Calculated properties

crystal; case; functional; remark; mean length of the stretching bonds [Å]
α-cristobalite SiO2(101) with 4.9 single silanols per nm²; "band of the O-H stretch of hydrogen-bonded OH bonded to Si (the lower in wavenumber of 2 such; one mode per cell) at the reacting site after the step O-MoCl4* + H2O → O-MoCl3(OH)* + HCl (earlier: MoCl5 binds at O-H and loses Cl as HCl), 1.6 nm² cell"; rev-vdW-DF2; the product may have lower forms; 0.985